crystal & symmetry & method & result \\
\hline
O5 Pb1 Si2 & C2 & DD-r²SCANH with spin-orbit coupling & offset of the lowest direct gap above the band gap computed with DD-r²SCANH 0.68 eV \\
Br1 Cd1 I1 & C2/m & r²SCAN+rVV10 & maximum phonon frequency ω_max at the Gamma point (no NAC) 193 cm-1 \\
Au2 Cd1 In2 & P6₃/mmc & DFT-r2SCAN & width of the photon-energy interval showing hyperbolic behaviour 0.00 eV; chroma C* 1; CIELAB L* 91; a* (+ red, − green) -1; CIE 1976 colour parameter b* -1; minimum ħω_p over polarizations 7.03 eV \\
Bi1 Sb1 Sr1 & P2₁/m & r²SCAN+rVV10 & net magnetization 0.00 μB per atom \\